DFT results

* monolayer Bi2Te3 on W(110): r²SCAN+rVV10 (remark: the sheet didn't stay whole) unrelaxed work of separation W_sep 4.148 J/m2, sheet-to-surface distance 2.151 Å, WF of the contact 4.996 eV, vacuum level change (sheet-covered minus bare surface) 0.002 eV
* Mo3Ga(111) (Pm-3n) on La2O3(0001) (P-3m1): r²SCAN+rVV10 smallest cross-interface atomic separation 2.04 Å, interface dipole Δ 1.59 eV
* Pt2Si deposited on Si(110), with interfacial Sr: r²SCAN with HSE06 band edges (remark: this method failed its lab check) n-type Schottky barrier height 0.68 eV, p-type Schottky barrier height 0.44 eV
* Sb_Si at the PtSi(001)/Si(001) interface, 0.84×10¹⁴ atoms/cm²: HSE06 (remark: an idealized interface; the same calculation in r2SCAN failed its lab check) energy with respect to the main interfacial site when replacing Si in the silicon interior 1.16 eV, energy at the substitutional site in the third Si atomic layer relative to the main interface site 0.35 eV, E(Si site, 1st atomic layer of Si) − E(main interface site) 0.00 eV, relative energy (Si site in bulk-like PtSi vs. main interface site) 1.80 eV
* Pb(111) deposited on Ta2C(01−11): r²SCAN+rVV10 interface separation energy 1.73 J/m2, min(W_sep, 2γ_metal) 0.93 J/m2, contact angle θ 0 deg, separation between the metal and substrate slabs 2.47 Å
* amorphous Ta0.9Si0.1O2.45 on GaN: r2SCAN (remark: a learned potential made the glass) insulator mass density ρ 6.318 g/cc, electronic contribution to the insulator's dielectric constant 3.670
* BaAgP(10-10) (P63/mmc)/BaO(100) (Fm-3m): r²SCAN+rVV10 with HSE06 band edges valence-band edge of the film above that of the substrate 2.07 eV, conduction-band edge of the film above that of the substrate -0.42 eV
* Pb(001) deposited on CoSi(110): r²SCAN+rVV10 interface separation energy 1.23 J/m2, min(W_sep, 2γ_metal) 0.93 J/m2, contact angle θ 0 deg, separation between the metal and substrate slabs 1.91 Å